gas-phase dissociation InMe(OH2) → InMe + H2O / r2SCAN-D4//ωB97X-D3(BJ) (remark: not checked against measurements) / BDE at 0 K 0.26 eV
gas-phase dissociation HfCl3(NHMe) → HfCl3 + NHMe / CCSD(T)//ωB97X-D3(BJ) (remark: not checked against measurements) / BDE at 0 K 4.44 eV
unimolecular gas-phase decomposition of Ta(SH)3 to Ta(SH)2 + SH / r2SCAN-D4//ωB97X-D3(BJ) (remark: not checked against measurements; a ground state's spin is unsure; the neutral has a lower form) / BDE at 0 K 3.88 eV
gas-phase bond fission of IrOBr yielding IrO + Br / B2GP-PLYP-D3(BJ)//ωB97X-D3(BJ) (remark: not checked against measurements; a ground state's spin is unsure) / BDE at 0 K 3.70 eV